When a C atom (in C7H9O2Si; bonded to 2 C and Si) of the adsorbed product of the step O-SiPh(OMe)2* + H2O → O-SiPh(OH)(OMe)* + MeOH (earlier: SiPh(OMe)3 binds at O-H and loses OMe as MeOH) on α-cristobalite SiO2(101) with 4.9 single silanols per nm² (coverage 0.61 per nm²) is calculated with HSE06 ΔSCF on r2SCAN+rVV10 geometries (remark: its lab check passed, but had no case like this; the product may have lower forms), the C 1s binding energy (referenced to the vacuum level of the adsorbate-free surface, calibrated to one measured line) is 289.80 eV.